Computed values

1. ScAlN2 [C2/m], +1% uniaxial strain along [100]: PBEsol on HSE06 bands+SOC electron mobility at 300 K (mean over directions) 272.7 cm²/(V s), electron mobility at 300 K (along the stress) 322.3 cm²/(V s), electron mobility at 300 K (across the stress, on average) 247.9 cm²/(V s), hole mobility at 300 K (mean over directions) 187.2 cm²/(V s), hole mobility at 300 K (along the stress) 141.4 cm²/(V s), hole mobility at 300 K (across the stress, on average) 210.0 cm²/(V s)